DFT results

LaPdCuAs₂ (I-4m2) | r²SCAN | mean Bader charge (La): 1.59 e | mean Bader charge (Pd): -0.39 e | mean Bader charge (Cu): 0.18 e | mean Bader charge (As): -0.69 e
Y₇Co₂S₂ (Imm2) | r²SCAN | mean Bader charge (Y): 1.21 e | mean Bader charge (Co): -2.57 e | mean Bader charge (S): -1.65 e
Y4ScAg3 (Pmmm) | r²SCAN | mean Bader charge (Y): 1.36 e | mean Bader charge (Sc): 0.08 e | mean Bader charge (Ag): -1.84 e
Sc₃N₂ (P-3m1) | r²SCAN | mean Bader charge (Sc): 1.55 e | mean Bader charge (N): -1.99 e
Ti3Ta3Pt2 (R32) | r²SCAN | mean Bader charge (Ti): 1.19 e | mean Bader charge (Ta): 0.43 e | mean Bader charge (Pt): -2.44 e
Rb₃PaU₂Te₆ (C2/m) | r2SCAN+rVV10 | mean Bader charge (Rb): 0.77 e | mean Bader charge (Pa): 1.81 e | mean Bader charge (U): 1.66 e | mean Bader charge (Te): -1.24 e
Cs(O₂)₄ (C2/m) | r²SCAN | mean Bader charge (Cs): 0.95 e | mean Bader charge (O): -0.12 e
NbNiCu (P6/mmm) | r²SCAN | mean Bader charge (Nb): 0.96 e | mean Bader charge (Ni): -0.53 e | mean Bader charge (Cu): -0.43 e